Formula	Case	Theory	Remark	Orders of magnitude in uptake-rate ratio, TiN(100) over Si₃N₄, at 250 °C	Orders of magnitude in uptake-rate ratio, TiN(100) over Si₃N₄, at 350 °C
bare TiN(100) substrate compared with an amorphous Si₃N₄ substrate exposing 4.3 NH₂ and 4.3 NH sites per nm²	initial uptake of (1-ethyl-1,4-cyclohexadiene)(ethylbenzene)ruthenium after the inhibitor acetylacetone (enol) (100 Pa; a full layer wherever it stays), precursor at 10 Pa	transition-state theory on r2SCAN+rVV10 (no better than guessing on published processes)	this method missed its lab check on sticking probabilities; first steps on ideal surfaces, not a film's selectivity; one patch of a glass that a learned potential made; the slab has a lower form; this approach missed its lab check on selectivity; uptake on Si3N4 is rough; uptake on TiN(100) may be too low	-34.3	-29.2